InAl3P4 (P-43m), Br on P's site, an ordered alloy
functional: DFT (r2SCAN)
d_min(Br–Al), q = +2: 2.70 Å
displacement of Br from the lattice site in charge state +2: 0.01 Å
d_min(Br–Al), q = 0: 2.44 Å
displacement of Br from the lattice site in charge state 0: 0.94 Å